DFT results

With DFT-r2SCAN, we obtain for MgZnO2 (Pmc21) with In on 12.5% of the Mg sites (2.6×10²¹ cm⁻³) (ordered alloy, periodic array of neutral dopants, at the undoped r2SCAN lattice, no spin-orbit coupling) (remark: not checked against measurements) a theoretical host Eg without dopants of 2.657 eV.
Calculations on an O interstitial (O_i) in ordered Hf0.5Zr0.5O2 [Pc] (total magnetization (μB): 0 for q = +2, 1 for q = +1, metastable minimum for q = +1) with DFT-r2SCAN (remark: one charge is never the lowest (negative U); from an extrapolated curve; such values missed their lab check) yield a Franck–Condon relaxation energy in charge state +2 after a vertical transition from charge state +1 of 4.36 eV and a dimensionless Huang–Rhys coupling constant S for the defect relaxing in charge state +2 from its charge +1 geometry of 68.
With r2SCAN ΔSCF on r2SCAN+rVV10 geometries, we obtain for a C atom (in C12H31MoN4, which has no bond to the surface; bonded to 3 H and C; one of 6 alike) of reacted Mo(NtBu)2(NMe2)2 (turned into C12H31MoN4 (with H from the slab, with no bond to the surface)) on Ru(0001) fully covered with fcc-site H (coverage = 0.63/nm2) (remark: not checked against measurements; other products may be lower; the hole is probably overscreened in this small cell; a charge-transfer final state, so the main line may lie higher) a core-level C 1s binding-energy shift (relative to C bonded to 3 H and C in gaseous Mo(NtBu)2(NMe2)2, after adding the adsorbate-free surface's work function) of 1.04 eV and a final-state (screening) part of the C 1s shift (relative to C bonded to 3 H and C in gaseous Mo(NtBu)2(NMe2)2, after adding the adsorbate-free surface's work function) of -0.85 eV.
Calculations on near-interfacial V_O in Si0.5Ge0.5(001)/SiO2/HfO2 (Si0.5Ge0.5 pseudomorphic to Si) (1.1 Å into the amorphous SiO2 from interface 1, the upper (001) face of Si0.5Ge0.5 against SiO2, total charge 0, reaction: Si-Si + H2O → Si-OH + H-Si) with DFT-r2SCAN (remark: one path at one site in one model; may include a change elsewhere in the stack; only H's modes are counted, with one too many at the saddle; not checked against measurements) yield a ZPE(TS) − ZPE(initial state), H isotope of -0.032 eV, a ZPE(TS) − ZPE(initial state), D isotope of -0.023 eV, a ΔZPE‡_rev (H) of 0.064 eV, a zero-point shift of the backward barrier, ²H of 0.045 eV, a zero-point energy correction to the reaction energy, with hydrogen of -0.096 eV and a zero-point vibrational energy (ZPVE) correction to the energy of reaction, deuterium case of -0.068 eV.
With RPBE on r2SCAN geometries, we obtain for Zn impurity in tetragonal Ti2N (titanium nitride) [P42/mnm] (element-rich limits at μi = μi(pure element) or where a vacancy formation energy reaches zero, other compounds neglected) (remark: the same calculation in r2SCAN missed its lab check) an activation energy for Ti-vacancy-mediated diffusion at equilibrium under Ti-rich conditions, referenced to the most stable site of 5.29 eV and a N-rich equilibrium activation enthalpy of diffusion via V_Ti, with its most stable site as the zero of energy of 3.51 eV.
With PBEsol (partly with r2SCAN force constants) + T-matrix, we obtain for interstitial Al in C [Fd-3m] (charge +2, 1 unpaired electron) (remark: not checked against measurements; leaves out scattering by the defect's spin or reorientation; from a small supercell, whose images affect the defect strongly) a lowest resonance frequency of phonon scattering from scattering phase shifts, sharp and broad resonances alike of 9.1 THz.
With B2GP-PLYP-D3(BJ)//ωB97X-D3(BJ), we obtain for the gas-phase dissociation Sc(NH2)(OiPr)2 → Sc(NH2)(OiPr) + OiPr (remark: not checked against measurements) a BDE(0 K) of 5.17 eV.
Calculations on a W atom (in F5W; bonded to 5 F, and to Si of the surface) of the adsorbed product of the step Si-H* + WF6 → Si-WF5* + HF on hydrogen-passivated Si0.5Ge0.5(100)-2×1 surface (one H on each dimer atom) (coverage = 0.82/nm2) with r2SCAN on r2SCAN+rVV10 geometries (remark: one random arrangement of the alloy; the product may have lower forms) yield a Bader effective charge of tungsten in the ground state of 2.65 e.
Calculations on a Zn atom (bonded to 4 O; 2.79 Å from the defect) at interstitial H (charge +1; as a hydroxyl; nearest metals In at 2.7 Å, Zn at 2.7 Å, Zn at 2.8 Å, In at 2.8 Å and In at 2.9 Å) in non-crystalline In–Ga–Zn oxide with [In]:[Ga]:[Zn] = 4:1:1 with DFT-r2SCAN (remark: not checked against measurements; a learned potential made the glass; without the cell's charged background, about 0.2 eV higher per unit of positive charge; with the core hole its sign may differ) yield an initial-state ΔBE(Zn 1s) vs. the Zn mean in the defect-free film of 0.23 eV and a Zn 1s BE shift (initial state only, same atom, defective minus pristine) of 0.17 eV.
With LC-ωPBE-D3(BJ)/SMD//B3LYP-D4, we obtain for aqueous-phase scission of the hafnium–oxygen bond in Hf(OH)F2-OHf(OH)3 (a molecular model for HfO2) by the HF2⁻ ion (pathway with the entering group first bound to the metal, at 1 M etchant with 3 more explicit waters) (remark: this method missed its lab check; includes the metal's uptake of water; the metal may hold too few waters; forms with a further bridge, which can be much lower, were left out) a Gibbs energy ΔG of the post-reactive complex relative to the reactants at infinite separation (25 °C) of -180.7 kJ/mol.
Calculations on an O atom (bonded to Mo, and to 2 Cu of the surface) of intact adsorbed MoO2Cl2 on Cu(100) (clean surface) (coverage = 0.99/nm2) with PBEsol ΔSCF on r2SCAN+rVV10 geometries (remark: its lab check passed, but had no case like this; at best metastable, as a reacted form is lower) yield a binding energy of the O 1s photoemission line (zero at the Fermi level, calibrated using one measured line) of 530.74 eV.
Calculations on an O atom (neighbours Ga at 1.85 Å (which has 4 O), Zn at 1.89 Å (4 O), Zn at 1.92 Å (4 O)) in non-crystalline In–Ga–Zn oxide with [In]:[Ga]:[Zn] = 1:1:4 (no defects, quench #5) with r2SCAN ΔSCF (remark: not checked against measurements; a learned potential made the glass) yield an O 1s chemical shift in binding energy, referenced to the average of all O sites in the defect-free film of -0.17 eV.